Simulation summary

Crystal, Space group, Case, Method, Surface energy [J/m²]
LuBiO4, P2/c, (110) surface, r²SCAN, 1.06
(0001) InGeTe surface, R-3m, -, r2SCAN+rVV10, 0.13
P4O3S6, P21/m, (100) surface, r2SCAN+rVV10, 0.13
(10-14) CsPrSe2 surface, R-3m, -, r2SCAN+rVV10, 0.42
(210) CsCl-type zirconium cobalt surface, -, -, r²SCAN, 2.27
MgGeAs2, I-42d, (100) surface, GGA-PBEsol, 0.70
karrooite (magnesium dititanate), -, (011) face, r2SCAN+rVV10, 1.22
(10-12) TiAuAl surface, P63/mmc, -, r2SCAN+rVV10, 1.76